First-principles data

Formula	Space group	Case	Method	Remark	Workfunction [eV]
GaTiZn (11-20)	P-6m2	16.7-Å-thick slab	PBEsol	-	4.7
Ag5Cu (11-20)	P-3m1	8.5-Å-thick slab	HSE12s	doubtful	4.1
Co3Ta (100)	I4/mmm	5.4-Å-thick slab	BEEF-vdW	-	4.7
Ti5In2Sb	I4/mmm	(100) surface, 4.1 Å film	HSE06	-	4.1
BaIn3Zn (100)	I4mm	4.7-Å-thick slab	PBEsol+D3(BJ)	-	3.6
Sc3SeSi	-	(100) film, around 15 Å in thickness, indices relative to the ordered structure's axes, outermost Sc exchanged for Ga	PBEsol	-	4.6
Ge2Ru3Ta (110)	P4/mmm	8.5-Å-thick slab	LDA	-	4.8
Pd3Cu2	P4/mmm	(110) surface, 7.7 Å film	HSE06	-	5.0
Hf2Ir3Mg (101)	P4/mmm	9.0-Å-thick slab	HSE06	-	3.6
Hf2SSe5Ta	-	point defect Bi_Ta in a sheet, sublattice concentration 1/5	HSE06	-	5.1
P4V (001)	C2/c	5.4-Å-thick slab	r²SCAN+rVV10	-	5.2
In2S4Zn	-	sheet	PBEsol	doubtful	6.5
FePd8 (100)	I4/mmm	8.2-Å-thick slab	HSE06	-	4.5
SrNi4Sn2	-	(101) film, about 8 Å thick, with Pd for the outermost Ni	r2SCAN	-	3.6
Mg5Ni (110)	P4/mmm	4.4-Å-thick slab	optB88-vdW	-	3.6
YAu4	C2/m	(001) surface, 9.4 Å film	rMS-RPBEl	-	4.7
COTi2 (110)	I41/amd	4.5-Å-thick slab	vdW-DF2	-	3.3
Pb3SeSn3Te5 (110)	P2/m	3.9-Å-thick slab	mBEEF	-	4.4
CoCr (001)	Pmma	17.2-Å-thick slab	r2SCAN	-	4.3
N3Sc2Zr (001)	Immm	4.8-Å-thick slab	HSE06	doubtful	2.1
InNTi2 MAX phase (10-10)	-	5.3-Å-thick slab	r²SCAN+SOC	-	4.0
Mo3Ta5 (010)	C2/m	8.0-Å-thick slab	r2SCAN	-	3.8
La2Sn2Sr (100)	P4/mbm	4.5-Å-thick slab	PBEsol	-	2.6
MnCo4Ge6	I-42m	(001) surface, 4.3 Å film	HISS	doubtful	5.1